DFT results

r²SCAN gives Y2RuO6 in P2_1/c, no. 14 an attenuation length at a wavelength of 30.4 nm from time-dependent DFT of 11.7 nm, an attenuation length at a wavelength of 58.4 nm from time-dependent DFT of 8.4 nm, a TDDFT reflectance at 30.4 nm of 2.85 % and a TDDFT reflectance at 58.4 nm of 7.1 %.
r²SCAN predicts that Ba3RuO6 in P2_1/c, no. 14 has an attenuation length at a wavelength of 30.4 nm from time-dependent DFT of 25.0 nm, an attenuation length at a wavelength of 58.4 nm from time-dependent DFT of 6.5 nm, a TDDFT reflectance at 30.4 nm of 1.07 % and a TDDFT reflectance at 58.4 nm of 10.5 %.